- WMoSi$_{4}$ (C2/m): GGA-PBE DOS within ~0.4 eV of E$_{F}$ 0.124 states/eV per atom
- Ta2WMoAl12 (Pmmm): GGA-PBEsol (remark: doubtful) DOS within ~0.4 eV of E$_{F}$ 0.375 states/eV per atom